First-principles data

According to DFT-PBEsol, Pb3InO (Pm-3m) has a formation energy of -0.30 eV/atom.
According to hybrid DFT (HSE06), W2Al (P-3m1) has a formation energy of -0.01 eV/atom.
According to MS0, YZr2N3 (I4/mmm) has a formation energy of -1.81 eV/atom.
According to hybrid DFT (HSE06), InAl3N3As (P3m1) has a formation energy of -0.57 eV/atom.